| Crystal | Symmetry | Functional | Remark | Result |
|---|---|---|---|---|
| I6PdRb2 | #225 | r2SCAN+rVV10 | has imaginary modes | most imaginary phonon frequency -14 cm-1 |
| TeO2 | Pnma | r2SCAN+rVV10 | has imaginary modes | most imaginary phonon frequency -41 cm-1; highest phonon frequency 807 cm-1; highest longitudinal phonon frequency at gamma 807 cm-1 |